Calculated properties

[harmonic transition-state theory on optB88-vdW//rev-vdW-DF2] the reaction NO* → N* + O* on Ir(100) (remark: the same calculation in rev-vdW-DF2 missed its lab check on barriers): log10(kf/s⁻¹) at 200 °C = 10.0, log10(kf/s⁻¹) at 300 °C = 10.4, log10(kf/s⁻¹) at 400 °C = 10.7, log10 of the reverse rate coefficient in s⁻¹ per surface site at 300 °C, for unit coverages of the reacting species = 4.2